Calculated properties

Compound; Symmetry; System; Functional; Result
Ta5Sb4; I4/m; 121Sb Mössbauer spectrum; DFT (r2SCAN); "Sb isomer shift δ (vs. InSb) 0.68 mm/s; signed quadrupole coupling constant (QCC) of Sb 6.39 mm/s; main component V_zz of the EFG tensor at Sb -14.6 ×10²¹ V/m²; η_Q(Sb) 0.52"
Nb2 O23 Rb4 Si8; #2; -; DFT (r2SCAN); "per-atom electron population of the occupied O(2p) states 5.1; oxygen 2p band centre (filled states only, valence band top at zero) -2.59 eV"